First-principles data

We ran SevenNet-l3i5 (machine-learned potential) on CSi3 (Pm) and found that its lowest optical phonon at the zone centre (negative if imaginary) is 96.34 cm⁻¹.
We ran SevenNet-0 (machine-learned potential) on GeHfO3 (Pm-3m) (with the lattice vectors of GeTiO3) and found that its lowest optical phonon at the zone centre (negative if imaginary) is -307.5 cm⁻¹.
When Zn3SiO5 (R3m) is calculated with SevenNet-l3i5 (machine-learned potential), the lowest optical phonon at the zone centre (negative if imaginary) is -66.75 cm⁻¹.
When HfZrSn2O8 (C2/m) is calculated with MACE-MPA-0 (machine-learned potential), the lowest optical phonon at the zone centre (negative if imaginary) is 89.33 cm⁻¹.